Calculated properties

[harmonic transition-state theory on r2SCAN+rVV10//rev-vdW-DF2] N(CH3)2 ligand loss, Mo((CH3)3CN)2(N(CH3)2)2* → Mo((CH3)3CN)2(N(CH3)2)* + N(CH3)2*, on the (110) surface of molybdenum carrying 9.1 preadsorbed CO per nm², 1.75 nm² cell (remark: the same calculation in rev-vdW-DF2 missed its lab check on clean surfaces' barriers; any barrier to entering the layer is left out; may be too fast, as any rise to the separated fragments isn't counted): log10(sr) at 300 °C, with sr the reactive sticking coefficient without blocking by the layer = 0.0